First-principles data

When a C3≡Si• dangling bond near the SiO2/4H-SiC polar-face interfaces, model 3 (0.6 Å into the 4H-SiC from interface 1, the Si face, (0001), of 4H-SiC against SiO2, total charge 0, reaction: Si• + NH3 → Si-NH2 + H) is calculated with HSE06 + transition-state theory with a kT/h prefactor (remark: one path at one site in one model; the dangling bond's spin starts on another atom; the bonds that change differ from those named; the released atom ends up bonded, not free; not checked against measurements), the log10 kf (kf in s⁻¹, ZPE-corrected) at 125 °C is 6.0, the log10 kf (kf in s⁻¹, ZPE-corrected) at 400 °C is 9.0, the base-10 logarithm of the reverse rate constant (s⁻¹) including zero-point energy at 125 °C is -7.2 and the base-10 logarithm of the reverse rate constant (s⁻¹) including zero-point energy at 400 °C is 1.2.
We ran r2SCAN + transition-state theory with a kT/h prefactor on a vacant N site near the interface of Si3N4 on both polar faces of Al0.25Ga0.75N (3.4 Å into the amorphous Si3N4 from interface 1, the metal face, (0001), of Al0.25Ga0.75N against Si3N4, total charge +1, reaction: the N vacancy + H2 → 2 H on its cations) (remark: one path at one site in one model; not checked against measurements) and found that its log10 kf (kf in s⁻¹, ZPE-corrected) at 125 °C is 3.2, its log10 kf (kf in s⁻¹, ZPE-corrected) at 400 °C is 7.4, its base-10 logarithm of the reverse rate constant (s⁻¹) including zero-point energy at 125 °C is -7.5 and its base-10 logarithm of the reverse rate constant (s⁻¹) including zero-point energy at 400 °C is 1.1.
We ran r2SCAN+rVV10 + transition-state theory with a kT/h prefactor on a Ge DB backed by three Ge atoms near the Ge(001)/Al2O3 interface (0.7 Å into the Ge from interface 1, the upper (001) face of Ge against Al2O3, total charge 0, reaction: Ge• + NH3 → Ge-NH2 + H) (remark: one path at one site in one model; the bonds that change differ from those named; the released atom ends up bonded, not free; a carrier stays in the bands, so the reacting atoms have another charge; not checked against measurements) and found that its log10 kf (kf in s⁻¹, ZPE-corrected) at 125 °C is -2.8, its log10 kf (kf in s⁻¹, ZPE-corrected) at 400 °C is 3.9, its base-10 logarithm of the reverse rate constant (s⁻¹) including zero-point energy at 125 °C is -8.1 and its base-10 logarithm of the reverse rate constant (s⁻¹) including zero-point energy at 400 °C is 0.7.
When silicon dangling bond with two Si neighbors and one O neighbor, near the interface between Si(001) and HfO2 (0.4 Å into the Si from interface 1, the upper (001) face of Si against HfO2, total charge -1, reaction: Si-H → H in one of that atom's back bonds) is calculated with HSE06 + transition-state theory with a kT/h prefactor (remark: one path at one site in one model; a carrier stays in the bands, so the reacting atoms have another charge; this method missed its lab check), the log10 kf (kf in s⁻¹, ZPE-corrected) at 125 °C is -11.1 and the log10 kf (kf in s⁻¹, ZPE-corrected) at 400 °C is -1.0.